{"formula": "Ti3RuCN", "sg": "Imm2", "xc": "SOGGA", "remark": "doubtful: it includes the strain energy of another functional's geometry", "formation energy from the elements [eV/atom]": -0.80}
{"formula": "ordered Cd0.75Zn0.25Te", "sg": "Pmm2", "xc": "r2SCAN", "formation energy from the elements [eV/atom]": -0.56}
{"formula": "Ti4C2SiSn", "sg": "P-6m2", "xc": "r2SCAN", "formation energy from the elements [eV/atom]": -0.86}
{"formula": "TaWVC3", "sg": "R3", "xc": "r2SCAN", "formation energy from the elements [eV/atom]": -0.21}
{"formula": "KAlS2", "sg": "C2", "xc": "PBEsol", "formation energy from the elements [eV/atom]": -1.28}
{"formula": "ordered Hf0.5Ti0.5B2", "sg": "Pmmm", "xc": "mBEEF", "formation energy from the elements [eV/atom]": -1.02}
{"formula": "La2Cu2GeZn", "sg": "P-6m2", "xc": "vdW-DF", "remark": "doubtful: it includes the strain energy of another functional's geometry", "formation energy from the elements [eV/atom]": -0.43}
{"formula": "ZrRu3Si2", "sg": "P6/mmm", "xc": "r2SCAN", "formation energy from the elements [eV/atom]": -0.59}
{"formula": "SrAl2S2Se2", "sg": "Cccm", "xc": "PET-OMat-S (machine-learned potential)", "formation energy from the elements [eV/atom]": -1.37}
{"formula": "TiMo6Ga", "sg": "Amm2", "xc": "r2SCAN+SOC", "formation energy from the elements [eV/atom]": -0.07}
{"formula": "Zr2RuZn2", "sg": "I4/mmm", "xc": "PET-OMat-S (machine-learned potential)", "formation energy from the elements [eV/atom]": -0.32}
{"formula": "Ti4Pt4Pb3Si", "sg": "Amm2", "xc": "r2SCAN+SOC", "remark": "doubtful: it includes the strain energy of another functional's geometry", "formation energy from the elements [eV/atom]": -0.71}
{"formula": "Zr2GaN", "sg": "R3m", "xc": "RPA@r2SCAN", "formation energy from the elements [eV/atom]": -1.20}
{"formula": "Lu6TeO12", "sg": "R-3", "xc": "PBEsol", "formation energy from the elements [eV/atom]": -3.16}
{"formula": "CuIn4AlTe8", "sg": "P-42m", "xc": "PBEsol", "formation energy from the elements [eV/atom]": -0.27}
{"formula": "Cd3HgZn2S6", "sg": "P3m1", "xc": "LDA", "formation energy from the elements [eV/atom]": -0.67}
{"formula": "Sr2CdAsSb", "sg": "Cmc21", "xc": "HSE06", "formation energy from the elements [eV/atom]": -1.04}
{"formula": "Y3AgZn2", "sg": "P-3m1", "xc": "HSE06", "formation energy from the elements [eV/atom]": -0.38}
{"formula": "MgCu2SnSe3Te", "sg": "Cm", "xc": "PET-OMat-S (machine-learned potential)", "formation energy from the elements [eV/atom]": -0.46}
{"formula": "Ga2SbTe2Se2", "sg": "Cm", "xc": "LAK", "remark": "doubtful: it includes the strain energy of another functional's geometry", "formation energy from the elements [eV/atom]": -0.29}
{"formula": "Y2BC3", "sg": "Imm2", "xc": "PBEsol", "formation energy from the elements [eV/atom]": 0.06}
{"formula": "Sr2CuZn", "sg": "Amm2", "xc": "LDA", "remark": "doubtful: it includes the strain energy of another functional's geometry", "formation energy from the elements [eV/atom]": -0.09}
{"formula": "Pb3CdSnTe5", "sg": "R3m", "xc": "optB86b-vdW", "remark": "doubtful: it includes the strain energy of another functional's geometry", "formation energy from the elements [eV/atom]": -0.35}
{"formula": "ZrClBr2", "sg": "Ama2", "xc": "r2SCAN+rVV10", "remark": "doubtful: it includes the strain energy of another functional's geometry", "formation energy from the elements [eV/atom]": -1.91}